Q: What does r2SCAN give for a thin film exposing the (010) face of Ag$_{2}$AlF$_{5}$ (thickness ≈ 14 Å, indices referred to the ordered cell, H substituted for the outermost F)?
A: The ionization potential (IP) is 6.03 eV.

Q: What does mTASK give for a neutral Al vacancy in Zr3RhCu2Al3 in P31m (27-atom cell)?
A: The near-Fermi-level density of states (DOS, window half-width ≈ 0.4 eV) is 0.573 states/eV per atom.

Task: estimate the r2SCAN result for the (11$\bar{2}$0) surface of IrLaNi$_{2}$ in R3m (d$_{slab}$ = 4.2 Å).
Answer: average nearest-neighbor distance 2.416 Å, film thickness (nucleus to nucleus) 2.073 Å and shortest interatomic distance 2.349 Å

Task: estimate the r2SCAN result for a two-dimensional structure of MgMoO$_{6}$Te in P2$_{1}$2$_{1}$2 (1L).
Answer: EA 4.74 eV

Task: estimate the PBEsol result for Ga substituting for Al in Cu2Sb-type MnAlGe in P4/nmm (1 in 8).
Answer: ΔE$_{sub}$ 0.23 eV

Task: estimate the PET-OMat-S (machine-learned potential) result for Nb substituting for Ta in TaMnRh6 in P4/mmm (1 in 4).
Answer: ΔE$_{sub}$ 0.33 eV

Q: What does CHGNet 0.3.0+D3(BJ) (machine-learned potential) give for Mg$_{7}$PTe$_{8}$ in Fmm2 (two solute atoms near each other) (remark: doubtful)?
A: The pair interaction energy (negative = attractive) is -0.341 eV.

Task: estimate the rVV10 result for Ti2ZrMoTe8 in P2/m (remark: not the ground state).
Answer: near-Fermi-level density of states (DOS, window half-width ≈ 0.4 eV) 0.571 states/eV per atom, DOS spin polarization near E$_{F}$ 4.13 % and largest local spin magnetic moment μ$_{spin}$ 1.222 Bohr magnetons